Simulation summary

With r²SCAN, we obtain for an O atom (neighbours In at 2.09 Å (which has 4 O), In at 2.17 Å (6 O), In at 2.19 Å (5 O), In at 2.27 Å (6 O)) in In-Ga-Zn oxide (amorphous, 4:1:1 metal atomic ratio) (pristine, quenched model 7) (remark: not checked against measurements; a learned potential made the glass) an initial-state O 1s core-level binding energy shift relative to the O average in the defect-free film of 0.46 eV.

With rev-vdW-DF2, we obtain for the reaction Al(C₂H₅)₃* → Al(C₂H₅)₂* + C₂H₅* on Al/Cu-terminated η2-CuAl(001) (axes b < c < a) (remark: this method puts whole depositions too far uphill) a Δ_rE for separately adsorbed species of -0.40 eV.

Calculations on an ordered monolayer of the phosphonic acid C8H19O3P (R-PO(OH)2 → RPO3H* + ½ H2, R = octyl) on unmodified niobium (110) (coverage 5.21 molecules nm⁻², 2 per surface cell) with rev-vdW-DF2 (remark: this kind of calculation missed its lab check; such tilts were far too large) yield an average inclination of the tails to the substrate normal of 22 deg.

With r²SCAN on r²SCAN+rVV10 geometries, we obtain for a surface O atom (bonded to 2 Hf, and to Al of the adsorbate; 0.7 Å below the adsorbate-free surface's top heavy atom) beside the adsorbed product of the step O-H* + O-AlMe(OiPr)* → (O)2Al(OiPr)* + CH4 (earlier: AlMe2(OiPr) monomer binds at O-H and loses Me as CH4) on hydroxylated monoclinic HfO2(-111), with 2.3 terminal OH and 2.3 bridging OH per nm² (coverage 0.76 per nm²) (remark: the product may have lower forms) an initial-state Bader charge of O (no core hole) of -1.42 e and a final-state Bader charge of O, including the core-hole charge of -0.83 e.

With r²SCAN+rVV10 with PBEsol's Born charges and ε∞, we obtain for perovskite BaTiO3 with 1 K for Ba and 1 Nb for Ti in 8 formula units (one quasi-random cell, stress-free, space group Cm, pseudocubic axes a ≤ b ≤ c, single domain at 0 K and fixed strain) (remark: this method missed its lab check; the cell is polar, so this may be a frozen ferroelectric's response) a minimum eigenvalue of the total (electronic + ionic) dielectric tensor of 39.7, an intermediate principal static relative permittivity of 66.5 and a largest eigenvalue of the static dielectric tensor of 75.4.

Calculations on Ba_C in 4H-SiC (4H polytype, hexagonal carbon site, q = +2, 2 unpaired spins, without phonon-carrier scattering, defect density 1e20 cm⁻³) with r²SCAN + T-matrix and Boltzmann transport (remark: this method missed its lab check on dopants that give free carriers; the defect's scattering is probably a little low; leaves out scattering by the defect's spin or reorientation) yield a phonon thermal conductivity normal to the c-axis at room temperature of 135 W/m·K and a lattice contribution to the thermal conductivity in the c direction at room temperature of 121 W/m·K.

With r²SCAN, we obtain for one excess Nb atom in Mo₂C (Pbcn, No. 60) (kick-out configuration on an Mo site) a QTAIM atomic charge q(Nb) of 1.35 e, a Nb site moment, m(Nb) of 0 μB, a trace of the relaxation volume tensor of 18.6 Å^3 and a closest Nb-C contact of 2.12 angstrom.

Calculations on a Si dangling bond (Si₂Ge back-bonds) near the interface of HfO₂/SiO₂ with Si₀.₅Ge₀.₅(001) strained to the Si lattice (0.5 Å into the Si0.5Ge0.5 from interface 1, the upper (001) face of Si0.5Ge0.5 against SiO2, total charge 0, reaction: Si• + H2 → Si-H + H) with r²SCAN+rVV10 (remark: one path at one site in one model; the bonds that change differ from those named; the same calculation in HSE06 missed its lab check) yield an asymptotic reaction energy (separated reactants to separated products) of 1.18 eV.